We ran RPBE on r2SCAN geometries on an Zr atom occupying an Ru site in amorphous Ru₈₀P₂₀ (avg. over sites) (remark: not checked against measurements; a learned potential made the glass; other atoms move most in some hops; some hops end in hardly any well; only 2 sites gave a value; sites were chosen for an easy hop of the host's atom) and found that its hopping barrier to a neighbouring vacant Ru site is 0.46 eV.